First-principles data

| formula | symmetry | case | functional | remark | result |
|---|---|---|---|---|---|
| PbSiSb2 | R3m | at 4 GPa | SCAN | - | average band velocity magnitude at EF 9.252 10⁵ m/s |
| half-Heusler ScNiBi | - | -1.6% equibiaxial strain in (001) | GW (G0W0 from PBE) | - | computed E_gap 0.45 eV |
| NiAs-type TiSb | - | - | PBE | - | lowest zone-centre optic mode frequency (negative when imaginary) 136.9 cm^-1 |
| LaAgTi2O6 | P4/mmm, tetragonal | +3.6% equibiaxial strain in (001) | PBEsol | - | effective mass of electrons 0.65 m_0 |
| ordered Si0.5Ge0.25Sn0.25 | P3m1, trigonal | +1.5% equibiaxial strain in (0001) | PBE | - | cell volume per atom 25.5 Å^3/atom |
| TaMoN2 | P-6, hexagonal | - | MACE-MPA-0 (machine-learned potential) | - | elastic constant C44 85.28 GPa |
| Cd2GaNbO6 | P4/mmm | - | PBE | - | ΔHf -1.64 eV atom⁻¹ |
| ordered Ge0.25Si0.75O2 | Pmmm, orthorhombic | under 10 GPa | HSE06@PBE | - | computed smallest valence-to-conduction band gap at the same k-point 6.490 eV |
| MgSnS2 | P4mm | - | LDA | - | effective mass of electrons 0.33 m_0 |
| Al2TaNbSe8 | C2/m | - | LDA | - | cell volume per atom 21.0 Å^3/atom |
| LiAu2As2 | I4/mmm, tetragonal | - | PET-OMAD-S (machine-learned potential) | without LO-TO splitting | top zone-centre optical mode 267 cm^-1 |
| WMoN2F2 | P-6m2, hexagonal | - | vdW-DF-cx | - | ΔHf -0.56 eV atom⁻¹ |